Computed values

With HSE06, we obtain for an Al substitutional on Cu in delafossite ScCuO2 (space group No. 166) (1 in every 7 substituted) (remark: doubtful: it includes the strain energy of another functional's geometry) a substitutional energy of -0.28 eV.
With MACE-MPA-0 (machine-learned potential), we obtain for a Sc substitutional on Y in LaYSeS (space group No. 160) (1 in every 7 substituted) a substitutional energy of 0.52 eV.
Calculations on a La substitutional on Yb in YbBr2 (space group No. 60) (1 in every 8 substituted) with r²SCAN (remark: doubtful: a missing or small moment may come from starting with too little spin, or none) yield a substitutional energy of 1.44 eV.
With MACE-MPA-0 (machine-learned potential), we obtain for a Ba substitutional on Sr (site 3 of 3) in Sr5Au4Ge (space group No. 123) (1 in every 20 substituted) a substitutional energy of 0.13 eV.
Calculations on a Cl substitutional on S (site 2 of 6) in AgP2BiS6 (space group No. 2) (1 in every 24 substituted) with r2SCAN+D3(BJ)-ATM (remark: doubtful: it includes the strain energy of another functional's geometry) yield a substitutional energy of 0.78 eV.
With vdW-DF-cx, we obtain for As substituting for N in Al2NP (space group Pmc21) (1 in 16) (remark: doubtful: it includes the strain energy of another functional's geometry) a substitutional energy of 2.51 eV.
Calculations on a Zn substitutional on Tl (site 1 of 2) in KNaTl2O2 (space group No. 8) (1 in every 12 substituted) with PET-OMat-S (machine-learned potential) yield a substitutional energy of -0.02 eV.
With PET-OMat-S (machine-learned potential), we obtain for a Sn substitutional on Ga (site 3 of 4) in InGa4P4As (space group No. 44) (1 in every 12 substituted) a substitutional energy of 1.02 eV.
With r²SCAN, we obtain for a Hf substitutional on Ti in TiRhAs (space group No. 62) (1 in every 8 substituted) a substitutional energy of -0.21 eV.
With r²SCAN, we obtain for a S substitutional on N (site 1 of 3) in YScN2 (space group No. 5) (1 in every 24 substituted) a substitutional energy of 0.13 eV.
Calculations on an Al substitutional on Ga in Sr3Ga3Ge2NbO14 (space group No. 150) (1 in every 6 substituted) with PBEsol yield a substitutional energy of -2.76 eV.
With HSE06, we obtain for a Te substitutional on Bi in ullmannite-type IrBiSe (1 in every 8 substituted) (remark: doubtful: it includes the strain energy of another functional's geometry) a substitutional energy of 0.46 eV.